* Na3B7O12 (space group I-43d): r²SCAN+U ΔSCF, scaled to measurement energy of Eu²⁺'s lowest 4f-5d absorption 2.96 eV